Simulation summary

With SevenNet-l3i5 (machine-learned potential), we obtain for a neutral Cu-on-Li antisite (5-fold site) in LiCuO [C2/m] (24-atom cell, from the pure elements) a formation enthalpy of 1.68 eV.

With PBE, we obtain for a neutral boron vacancy (VB) in AlBSb2 [R3m, no. 160] (pure-element reservoirs, 28-atom supercell) (remark: doubtful: it includes the strain energy of another functional's geometry) a formation enthalpy of -1.22 eV.